First-principles data

1. amorphous In-Ga oxide (In:Ga = 2:1), O atom (bonded to 3 In and 1 Ga; 3.25 Å from the defect) at an O vacancy (charge 0; the missing O was bonded to 2 In and 1 Ga; nearest metals Ga at 1.5 Å, In at 1.9 Å, In at 2.4 Å, In at 3.2 Å and Ga at 3.3 Å): HSE06 on r2SCAN geometries (remark: such values missed their lab check; a learned potential made the glass; the sign means little, as η is near 1) C_Q(¹⁷O) 2.88 MHz